Calculations on trigonal Ca10V6O25 (No. 147) (non-spin-polarized) with DFT-r2SCAN yield a D_calc of 3.27 g/cm^3 and a cohesion energy of 5.99 eV atom⁻¹.